Simulation summary

Within r2SCAN+rVV10, a surface N atom (bonded to 2 Si, and to F of the adsorbate; 2.8 Å below the adsorbate-free surface's top heavy atom) beside reacted F2 (split into F (on N) and F (on Si)) on β-Si3N4(0001) with 6.0 F and 6.0 NH per nm² (adsorbate coverage of 0.67 per nm²) (remark: other products may be lower) is found to have a shortest N–Si bond of 1.77 Å, a max. N-Si bond distance of 1.78 Å and a length of the N-F bond to the adsorbed species of 1.50 Å.